DFT results

NbCr₂/AlN(0001); r²SCAN with HSE06 band edges (remark: this method failed its lab check); electron barrier 2.92 eV; hole barrier 2.68 eV
hexagonal Sm(0001) on a monoclinic ZnSiO₃(110) substrate; r²SCAN+rVV10 (remark: this method failed a lab check: work of separation); work of separation 2.62 J/m²